DFT results

Ba5Sr4Mg intermetallic (space group P4/mmm, no. 123), (101) facet, film 12.9 angstroms in thickness
functional: r2SCAN meta-GGA
E_surf: 0.43 J/m²

Mn7Fe9 intermetallic (space group Pm-3m, no. 221), Cu on the Fe site (next to 8 Fe), substituted fraction x = 1/18
functional: DFT (PBEsol)
density of electronic states g(E) within roughly 0.4 eV on either side of the Fermi level: 1.366 states/eV per atom
DOS spin polarization near E_F: 46.06 %
net spin magnetisation per cell: 47.39 μB
largest atomic spin magnetic moment: 2.186 μB

(100)-oriented Ba2InO3Cl surface (space group P4/nmm, no. 129), film 10.5 angstroms in thickness
functional: HSE06 hybrid DFT
calculated minimum direct band gap: 3.266 eV

ordered RuGe0.5Si0.5 (space group Fm-3m, no. 225)
functional: DFT (PBEsol)
bulk modulus K: 257 GPa

chromium tungsten nitride CrWN2 (space group R3m, no. 160), (11-20) facet, film 7.1 angstroms in thickness
functional: HISS
remark: not the ground state
calculated VBM–CBM gap: 0.00 eV

(010)-oriented Sc3PTe surface (space group P2_1/m, no. 11), film 5.8 angstroms in thickness
functional: r²SCAN+SOC
work function: 3.26 eV

GeCr2VSe6 (space group R3, no. 146), Bi on the Ge site, substituted fraction x = 1/4
functional: HSE06 hybrid DFT
density of electronic states g(E) within roughly 0.4 eV on either side of the Fermi level: 0.127 states/eV per atom
DOS spin polarization near E_F: 39.30 %
net spin magnetisation per cell: 29.16 μB
largest atomic spin magnetic moment: 3.179 μB

Sc2AlNbO7 (space group Cm), (010) surface, 8.9 Å film
functional: vdW-DF3-opt1
EA: 2.83 eV

NiAs-type AuSn
functional: DFT (PBEsol)
density of electronic states g(E) within roughly 0.4 eV on either side of the Fermi level: 0.340 states/eV per atom

A15 V3Ir, Sb on the Ir site, substituted fraction x = 1/8
functional: HSE06 hybrid DFT
density of electronic states g(E) within roughly 0.4 eV on either side of the Fermi level: 0.544 states/eV per atom

TaPt intermetallic (space group P4/nmm, no. 129), (110) facet, film 14.2 angstroms in thickness
functional: DFT (PBEsol)
E_surf: 2.24 J/m²

iridium rhodium germanide IrRhGe4 (space group I4_1/amd, no. 141)
functional: HSE06 hybrid DFT
density of electronic states g(E) within roughly 0.4 eV on either side of the Fermi level: 0.325 states/eV per atom

Fe2Al intermetallic (space group I4_1/amd, no. 141), (110) facet, film 6.3 angstroms in thickness
functional: DFT (PBEsol)
E_surf: 2.50 J/m²

Ga5Al2PAs6 (space group I-4m2, no. 119), neutral Ga-site vacancy (site 1 of 3), 28-atom supercell, referenced to the pure elements
functional: HSE06 hybrid DFT
remark: doubtful: it includes the strain energy of another functional's geometry
formation energy: 4.31 eV

(110)-oriented chalcopyrite CuGaSe2 surface (space group I-42d, no. 122), film 4.0 angstroms in thickness
functional: HSE06 hybrid DFT
EA: 3.25 eV
experiment: CuGaSe2 (I-42d): electron affinity = 4 eV

(010)-oriented InAlBSb3 surface (space group Imm2, no. 44), film 6.2 angstroms in thickness
functional: DFT (PBEsol)
E_surf: 0.57 J/m²